Calculated properties

the gas-phase reaction BiPh3 → BiPh2 + Ph by a collision-limit estimate on CCSD(T)//PBE0-D3(BJ) (remark: not checked against measurements) -> log10 of an upper bound on the high-pressure rate constant in s⁻¹ at 200 °C -8.7, log10 of an upper bound on the high-pressure rate constant in s⁻¹ at 300 °C -3.6, log10 of an upper bound on the high-pressure rate constant in s⁻¹ at 400 °C 0.0
gas-phase reaction SbI → Sb + I by a collision-limit estimate on PBE0-D3(BJ) (remark: not checked against measurements) -> log10 of an upper bound on the high-pressure rate constant in s⁻¹ at 200 °C -8.8, log10 of an upper bound on the high-pressure rate constant in s⁻¹ at 300 °C -4.8, log10 of an upper bound on the high-pressure rate constant in s⁻¹ at 400 °C -2.0
gas-phase reaction TaO(OMe)3 → TaO(OMe)2 + OMe by a collision-limit estimate on PBE0-D3(BJ) (remark: not checked against measurements) -> log10 of an upper bound on the high-pressure rate constant in s⁻¹ at 200 °C -30.9, log10 of an upper bound on the high-pressure rate constant in s⁻¹ at 300 °C -22.1, log10 of an upper bound on the high-pressure rate constant in s⁻¹ at 400 °C -15.9
gas-phase reaction ReCp(C2H4)(CO)2 → ReCp(CO)2 + C2H4 by a collision-limit estimate on r2SCAN-D4//PBE0-D3(BJ) (remark: not checked against measurements) -> log10 of an upper bound on the high-pressure rate constant in s⁻¹ at 200 °C -5.8, log10 of an upper bound on the high-pressure rate constant in s⁻¹ at 300 °C -1.6, log10 of an upper bound on the high-pressure rate constant in s⁻¹ at 400 °C 1.4
gas-phase reaction [InCl3]2 → 2 InCl3 by a collision-limit estimate on ωB97M-V//PBE0-D3(BJ) (remark: not checked against measurements) -> log10 of an upper bound on the high-pressure rate constant in s⁻¹ at 200 °C 4.6, log10 of an upper bound on the high-pressure rate constant in s⁻¹ at 300 °C 7.0, log10 of an upper bound on the high-pressure rate constant in s⁻¹ at 400 °C 8.7
gas-phase reaction Si(NMe2)3(dmae) → Si(NMe2)3 + dmae, dmae: 2-dimethylaminoethoxo by a collision-limit estimate on PBE0-D3(BJ) (remark: not checked against measurements) -> log10 of an upper bound on the high-pressure rate constant in s⁻¹ at 200 °C -29.4, log10 of an upper bound on the high-pressure rate constant in s⁻¹ at 300 °C -20.5, log10 of an upper bound on the high-pressure rate constant in s⁻¹ at 400 °C -14.2
gas-phase reaction Si(NMe2)2(OH)2 → Si(NMe2)2(OH) + OH by a collision-limit estimate on r2SCAN-D4//PBE0-D3(BJ) (remark: not checked against measurements) -> log10 of an upper bound on the high-pressure rate constant in s⁻¹ at 200 °C -40.4, log10 of an upper bound on the high-pressure rate constant in s⁻¹ at 300 °C -30.1, log10 of an upper bound on the high-pressure rate constant in s⁻¹ at 400 °C -22.8
gas-phase reaction GaCl3(py) → GaCl3 + pyridine, py: pyridine by a collision-limit estimate on r2SCAN-D4//PBE0-D3(BJ) (remark: not checked against measurements) -> log10 of an upper bound on the high-pressure rate constant in s⁻¹ at 200 °C 1.8, log10 of an upper bound on the high-pressure rate constant in s⁻¹ at 300 °C 4.6, log10 of an upper bound on the high-pressure rate constant in s⁻¹ at 400 °C 6.6
the gas-phase reaction Ti(SiH3)(OMe)3 → Ti(SiH3)(OMe)2 + OMe by a collision-limit estimate on ωB97M-V//PBE0-D3(BJ) (remark: not checked against measurements; unsure, as CCSD(T) disagrees) -> log10 of an upper bound on the high-pressure rate constant in s⁻¹ at 200 °C -25.0, log10 of an upper bound on the high-pressure rate constant in s⁻¹ at 300 °C -17.1, log10 of an upper bound on the high-pressure rate constant in s⁻¹ at 400 °C -11.6
gas-phase reaction Rh(iPr-amd)(cod) → Rh(cod) + iPr-amd, cod: 1,5-cyclooctadiene, iPr-amd: N,N'-diisopropylacetamidinato by a collision-limit estimate on r2SCAN-D4//PBE0-D3(BJ) (remark: not checked against measurements) -> log10 of an upper bound on the high-pressure rate constant in s⁻¹ at 200 °C -19.4, log10 of an upper bound on the high-pressure rate constant in s⁻¹ at 300 °C -12.2, log10 of an upper bound on the high-pressure rate constant in s⁻¹ at 400 °C -7.2
the gas-phase reaction Zr(NMe2)(OH)3 → Zr(OH)3 + NMe2 by a collision-limit estimate on r2SCAN-D4//PBE0-D3(BJ) (remark: not checked against measurements) -> log10 of an upper bound on the high-pressure rate constant in s⁻¹ at 200 °C -18.0, log10 of an upper bound on the high-pressure rate constant in s⁻¹ at 300 °C -11.6, log10 of an upper bound on the high-pressure rate constant in s⁻¹ at 400 °C -7.2
the gas-phase reaction WCl4(NH2)2 → WCl4(NH2) + NH2 by a collision-limit estimate on ωB97M-V//PBE0-D3(BJ) (remark: not checked against measurements; unsure, as CCSD(T) disagrees) -> log10 of an upper bound on the high-pressure rate constant in s⁻¹ at 200 °C -1.8, log10 of an upper bound on the high-pressure rate constant in s⁻¹ at 300 °C 1.9, log10 of an upper bound on the high-pressure rate constant in s⁻¹ at 400 °C 4.4
gas-phase reaction GaMe3(SMe2) → GaMe3 + Me2S by a collision-limit estimate on ωB97M-V//PBE0-D3(BJ) (remark: not checked against measurements) -> log10 of an upper bound on the high-pressure rate constant in s⁻¹ at 200 °C 11.8, log10 of an upper bound on the high-pressure rate constant in s⁻¹ at 300 °C 12.8
the gas-phase reaction TeMe(NEtMe) → TeMe + NEtMe by a collision-limit estimate on ωB97M(2)//PBE0-D3(BJ) (remark: not checked against measurements; spin-orbit coupling is treated only roughly) -> log10 of an upper bound on the high-pressure rate constant in s⁻¹ at 200 °C -0.7, log10 of an upper bound on the high-pressure rate constant in s⁻¹ at 300 °C 2.7, log10 of an upper bound on the high-pressure rate constant in s⁻¹ at 400 °C 5.1
gas-phase reaction Zr(MeCp)(NEt2)3 → Zr(MeCp)(NEt2)2 + NEt2 by a collision-limit estimate on PBE0-D3(BJ) (remark: not checked against measurements) -> log10 of an upper bound on the high-pressure rate constant in s⁻¹ at 200 °C -14.6, log10 of an upper bound on the high-pressure rate constant in s⁻¹ at 300 °C -8.4, log10 of an upper bound on the high-pressure rate constant in s⁻¹ at 400 °C -4.1
gas-phase reaction AlF3(OMe2) → AlF3 + Me2O by a collision-limit estimate on CCSD(T)//PBE0-D3(BJ) (remark: not checked against measurements) -> log10 of an upper bound on the high-pressure rate constant in s⁻¹ at 200 °C 1.1, log10 of an upper bound on the high-pressure rate constant in s⁻¹ at 300 °C 4.0, log10 of an upper bound on the high-pressure rate constant in s⁻¹ at 400 °C 6.0
gas-phase reaction MoCl(NH2)4 → MoCl(NH2)3 + NH2 by a collision-limit estimate on CCSD(T)//PBE0-D3(BJ) (remark: not checked against measurements; a ground state's spin is unsure) -> log10 of an upper bound on the high-pressure rate constant in s⁻¹ at 200 °C -10.6, log10 of an upper bound on the high-pressure rate constant in s⁻¹ at 300 °C -5.5, log10 of an upper bound on the high-pressure rate constant in s⁻¹ at 400 °C -1.9
gas-phase reaction GaMe2(SH) → GaMe2 + SH by a collision-limit estimate on CCSD(T)//PBE0-D3(BJ) (remark: not checked against measurements) -> log10 of an upper bound on the high-pressure rate constant in s⁻¹ at 200 °C -23.9, log10 of an upper bound on the high-pressure rate constant in s⁻¹ at 300 °C -16.7, log10 of an upper bound on the high-pressure rate constant in s⁻¹ at 400 °C -11.7
gas-phase reaction ZrF4(NH3) → ZrF4 + NH3 by a collision-limit estimate on CCSD(T)//PBE0-D3(BJ) (remark: not checked against measurements) -> log10 of an upper bound on the high-pressure rate constant in s⁻¹ at 200 °C 6.1, log10 of an upper bound on the high-pressure rate constant in s⁻¹ at 300 °C 8.0, log10 of an upper bound on the high-pressure rate constant in s⁻¹ at 400 °C 9.2
gas-phase reaction MoCl5(SMe2) → MoCl5 + Me2S by a collision-limit estimate on PBE0-D3(BJ) (remark: not checked against measurements) -> log10 of an upper bound on the high-pressure rate constant in s⁻¹ at 200 °C 8.8, log10 of an upper bound on the high-pressure rate constant in s⁻¹ at 300 °C 10.4, log10 of an upper bound on the high-pressure rate constant in s⁻¹ at 400 °C 11.6
gas-phase reaction Mo(CO)5(PF3) → Mo(CO)5 + PF3 by a collision-limit estimate on CCSD(T)//PBE0-D3(BJ) (remark: not checked against measurements) -> log10 of an upper bound on the high-pressure rate constant in s⁻¹ at 200 °C 0.0, log10 of an upper bound on the high-pressure rate constant in s⁻¹ at 300 °C 3.2, log10 of an upper bound on the high-pressure rate constant in s⁻¹ at 400 °C 5.3
gas-phase reaction InMe2(SiMe3) → InMe2 + SiMe3 by a collision-limit estimate on PBE0-D3(BJ) (remark: not checked against measurements) -> log10 of an upper bound on the high-pressure rate constant in s⁻¹ at 200 °C -8.9, log10 of an upper bound on the high-pressure rate constant in s⁻¹ at 300 °C -4.2, log10 of an upper bound on the high-pressure rate constant in s⁻¹ at 400 °C -0.8
the gas-phase reaction AsCl2(OH) → AsCl2 + OH by a collision-limit estimate on CCSD(T)//PBE0-D3(BJ) (remark: not checked against measurements) -> log10 of an upper bound on the high-pressure rate constant in s⁻¹ at 200 °C -20.7, log10 of an upper bound on the high-pressure rate constant in s⁻¹ at 300 °C -14.0, log10 of an upper bound on the high-pressure rate constant in s⁻¹ at 400 °C -9.3
gas-phase reaction Pt(CO)3(PF3) → Pt(CO)2(PF3) + CO by a collision-limit estimate on PBE0-D3(BJ) (remark: not checked against measurements) -> log10 of an upper bound on the high-pressure rate constant in s⁻¹ at 200 °C 10.5, log10 of an upper bound on the high-pressure rate constant in s⁻¹ at 300 °C 12.0, log10 of an upper bound on the high-pressure rate constant in s⁻¹ at 400 °C 13.0
the gas-phase reaction Fe(CO)4(OH2) → Fe(CO)4 + H2O by a collision-limit estimate on r2SCAN-D4//PBE0-D3(BJ) (remark: not checked against measurements; a ground state's spin is unsure; at the collision or kT/h limit) -> log10 of an upper bound on the high-pressure rate constant in s⁻¹ at 300 °C 13.1, log10 of an upper bound on the high-pressure rate constant in s⁻¹ at 400 °C 13.1
gas-phase reaction CuI2 → CuI + I by a collision-limit estimate on CCSD(T)//PBE0-D3(BJ) (remark: not checked against measurements; spin-orbit coupling is treated only roughly; a large T1 diagnostic; the program warned about an electronic state) -> log10 of an upper bound on the high-pressure rate constant in s⁻¹ at 200 °C 0.4, log10 of an upper bound on the high-pressure rate constant in s⁻¹ at 300 °C 3.2, log10 of an upper bound on the high-pressure rate constant in s⁻¹ at 400 °C 5.1
gas-phase reaction Co(CO)2(NO)(CNMe) → Co(CO)(NO)(CNMe) + CO, CNMe: methyl isocyanide by a collision-limit estimate on ωB97M-V//PBE0-D3(BJ) (remark: not checked against measurements; the functionals disagree widely; spin-contaminated) -> log10 of an upper bound on the high-pressure rate constant in s⁻¹ at 200 °C 6.2, log10 of an upper bound on the high-pressure rate constant in s⁻¹ at 300 °C 8.3, log10 of an upper bound on the high-pressure rate constant in s⁻¹ at 400 °C 9.8
gas-phase reaction Ir(hfac)(chd) → Ir(hfac) + chd, chd: 1,3-cyclohexadiene, hfac: hexafluoroacetylacetonato by a collision-limit estimate on ωB97M-V//PBE0-D3(BJ) (remark: not checked against measurements) -> log10 of an upper bound on the high-pressure rate constant in s⁻¹ at 200 °C -25.0, log10 of an upper bound on the high-pressure rate constant in s⁻¹ at 300 °C -17.1, log10 of an upper bound on the high-pressure rate constant in s⁻¹ at 400 °C -11.5
gas-phase reaction Se(vinyl)2 → Se(vinyl) + vinyl by a collision-limit estimate on PBE0-D3(BJ) (remark: not checked against measurements) -> log10 of an upper bound on the high-pressure rate constant in s⁻¹ at 200 °C -13.8, log10 of an upper bound on the high-pressure rate constant in s⁻¹ at 300 °C -8.1, log10 of an upper bound on the high-pressure rate constant in s⁻¹ at 400 °C -4.1
gas-phase reaction Zr(NHMe)(OMe)3 → Zr(OMe)3 + NHMe by a collision-limit estimate on CCSD(T)//PBE0-D3(BJ) (remark: not checked against measurements) -> log10 of an upper bound on the high-pressure rate constant in s⁻¹ at 200 °C -22.1, log10 of an upper bound on the high-pressure rate constant in s⁻¹ at 300 °C -14.8, log10 of an upper bound on the high-pressure rate constant in s⁻¹ at 400 °C -9.7
gas-phase reaction RhI → Rh + I by a collision-limit estimate on CCSD(T)//PBE0-D3(BJ) (remark: not checked against measurements; spin-orbit coupling is treated only roughly; a ground state's spin is unsure; the program warned about an electronic state) -> log10 of an upper bound on the high-pressure rate constant in s⁻¹ at 200 °C -18.2, log10 of an upper bound on the high-pressure rate constant in s⁻¹ at 300 °C -12.5, log10 of an upper bound on the high-pressure rate constant in s⁻¹ at 400 °C -8.5
gas-phase reaction V(vinyl)Cl3 → VCl3 + vinyl by a collision-limit estimate on r2SCAN-D4//PBE0-D3(BJ) (remark: not checked against measurements) -> log10 of an upper bound on the high-pressure rate constant in s⁻¹ at 200 °C -5.6, log10 of an upper bound on the high-pressure rate constant in s⁻¹ at 300 °C -1.4, log10 of an upper bound on the high-pressure rate constant in s⁻¹ at 400 °C 1.6